compound  symmetry  theory  result
Sr$_2$InPbP  P2$_1$/m, No. 11  r2SCAN+rVV10  Im ε$_{inter}$ at ħω = 0.5 eV 0.14; Im ε$_{inter}$ at ħω = 0.75 eV 1.1; Im ε$_{inter}$ at ħω = 1 eV 12; Im ε$_{inter}$ at ħω = 1.25 eV 16; Im ε$_{inter}$ at ħω = 1.5 eV 15; Im ε$_{inter}$ at ħω = 2 eV 16
Pb2ZnTeO6  C2/m  r2SCAN meta-GGA  m$_e$* along b 0.46 m₀; effective mass of conduction electrons along a direction inclined 4° to the reciprocal lattice vector a* 0.53 m₀; electron effective mass at 4° from the c axis 0.65 m₀
TiSnO4  I41md  r2SCAN shifted to the HSE06 gap  photon energy at which the direct absorption coefficient reaches 1 μm⁻¹ 4.12 eV; calculated excess of the optical onset over the energy gap 0.68 eV; photon energy at which the direct absorption coefficient reaches 10 μm⁻¹ 4.65 eV; absorption coefficient at 589 nm from direct transitions 0.00 per μm; ideal solar conversion efficiency of a 0.5 micron thick PV cell without phonon-assisted absorption 0.0 %
zinc cobalt tin oxide ZnCoSnO4  No. 74  r2SCAN+U  E(VB) − E(VB−1) in the spin channel of the valence-band maximum 0.00 eV